Computed values

crystal; space group; theory; remark; electron effective mass m* [m_e]
monoclinic Cd2MgTe4Zn; Cm, #8; HSE06; -; 0.13
trigonal I2Mg2Se; P-3m1, #164; optB86b-vdW; -; 0.37
monoclinic AuSe3SrY; P2_1/m, #11; PBEsol; doubtful: the gap is so narrow that the bands may be inverted; 0.19
LiGaSe2; I-42d; PBEsol; -; 0.23
monoclinic AgInMgSe3; Cm, #8; N12; -; 0.09
cubic ordered CuI0.25Cl0.75; P-43m, #215; GFN1-xTB (tight binding); -; 0.34
trigonal BiCaI6K; P312, #149; r2SCAN+D3(BJ)+SOC; doubtful; 1.14
monoclinic Al4As6GaIn; Cm, #8; r2SCAN; doubtful; 0.32